Crystal & Space group & Case & Theory & Remark & Result \\
\hline
(100) monoclinic AuMnO$_{3}$ surface & P2$_{1}$/m & slab thickness = 13.3 Å & HISS & not the ground state; doubtful: it includes the strain energy of another functional's geometry & surface formation energy 2.20 J m-2 \\
HfZrAs2S2 & Imm2 & (100) surface, 5.3 Å film & GGA-PBEsol & - & E$_{vac}$ − E$_{F}$ 3.62 eV \\
tetragonal InMg$_{5}$Pd & P4/mmm & Cd at the In position (Cd$_{In}$), 1/4 substitution & OFR2 & - & near-Fermi-level density of states (DOS, window half-width ≈ 0.4 eV) 0.369 states/eV per atom \\
(0001) rhombohedral Mo$_{2}$TaW$_{2}$ surface & R$\bar{3}$m & slab thickness = 13.7 Å & r²SCAN & - & calculated E$_{gap}$ 0.00 eV \\
triclinic ordered Cd$_{0.625}$Hg$_{0.375}$O & P1 & - & SevenNet-l3i5+D3(BJ) (machine-learned potential) & - & ΔH$_{f}$ -0.79 eV per atom \\
wolframite-type InO$_{4}$V & P2/c & Br at the O position (Br$_{O}$) (2-fold site), 1/16 substitution & r²SCAN & - & calculated HOMO-LUMO gap 0.695 eV \\
Ca3Ag2Zn & P4/mmm & (101) surface, 10.3 Å film & HSE & - & near-Fermi-level density of states (DOS, window half-width ≈ 0.2 eV) 0.560 states/eV per atom \\
(001) orthorhombic O$_{4}$SrTe surface & Pbcn & slab thickness = 7.6 Å & r²SCAN+D3(BJ)-ATM & - & E$_{vac}$ − E$_{CBM}$ 4.08 eV \\
NiCu2Si & I-4m2 & (100) surface, 5.4 Å film & r²SCAN+rVV10 & doubtful & near-Fermi-level density of states (DOS, window half-width ≈ 0.2 eV) 0.502 states/eV per atom \\
trigonal Al$_{2}$AsGaN$_{2}$ & P3m1 & Hg at the Al position (Hg$_{Al}$) (site 3 of 4), 1/16 substitution & rMS-RPBEl & - & near-Fermi-level density of states (DOS, window half-width ≈ 0.4 eV) 0.077 states/eV per atom \\
tetragonal As$_{4}$CdGeIn$_{2}$ & I$\bar{4}$2m & - & revPBE0 & - & calculated width of the largest electronic gap close to E$_{F}$ 0.961 eV; calculated HOMO-LUMO gap 0.961 eV \\
InAl3P2As2 & P-4m2 & - & GGA-PBEsol & - & calculated width of the largest electronic gap close to E$_{F}$ 1.219 eV; calculated HOMO-LUMO gap 1.219 eV \\